crystal	symmetry	case	method	remark	ΔEb for electron capture, q = -1 (classical, from potential energy curves along the configuration coordinate) [eV]	Marcus barrier for electron capture in charge state -1 [eV]	nonradiative hole capture barrier in the Marcus approximation, charge state -2 before capture [eV]
beta-Si3N4	P63/m, #176	substitutional arsenic on the nitrogen site, 3-fold Si-coordinated N site, mean distance 1.74 Å, total magnetic moment 1 μB for q = -1 and 0 μB for q = -2, metastable configuration for q = -1	HSE	one charge is never the lowest (negative U); such barriers missed their lab check, and real ones can be far lower	0.34	0.47	1.90